Calculated properties

- RbHgCl3 (C2/m, #12): r2SCAN+rVV10 V/N 30.4 Å^3/atom